DFT results

* amorphous indium gallium zinc oxide with an atomic ratio of In:Ga:Zn = 3:2:1, In atom (bonded to 6 O at 2.08 to 2.47 Å), pristine, quenched model 7: HSE06 on r2SCAN geometries (remark: such values missed their lab check, which had only other elements; a learned potential made the glass) C_Q (e²qQ/h) of ¹¹⁵In 241 MHz
* a-GaZnO (Ga:Zn = 2:1), Ga atom (neighbours O at 1.83, 1.86, 1.87 and 1.88 Å; nearest metal Zn at 3.02 Å; 4.62 Å from the defect) at an O vacancy (charge +1; the missing O was bonded to 2 Ga and 1 Zn; nearest metals Ga at 1.9 Å, Zn at 2.5 Å, Zn at 2.9 Å, Ga at 3.2 Å and Ga at 3.5 Å): HSE06 on r2SCAN geometries (remark: a learned potential made the glass; this form is never the stable one in HSE06) site-projected s spin magnetisation (PAW sphere) 0.012 electrons, spin-up minus spin-down p occupancy of the atom's PAW sphere 0.011 electrons, d contribution to the atomic spin moment inside the PAW sphere 0.001 electrons